First-principles data

Calculations on the (10-10) surface of CdHf4N3 in P63/mmc with r²SCAN yield an E_surf of 1.94 J/m².